{"formula": "reaction Ru(acac)2(CO)2* → Ru(acac)2(CO)* + CO* on Ru(0001)", "case": "acac: acetylacetonate", "xc": "harmonic transition-state theory on rev-vdW-DF2", "remark": "this method missed its lab check on barriers", "log10 of the forward rate constant in s⁻¹ (200 °C)": 11.3, "log10 of the forward rate constant in s⁻¹ (300 °C)": 11.6, "log10 of the forward rate constant in s⁻¹ (400 °C)": 11.8, "log10 of the backward rate constant in s⁻¹ (300 °C, per site at unit coverages)": -1.9, "log10 of the reaction probability per collision from the gas (300 °C)": 0.0}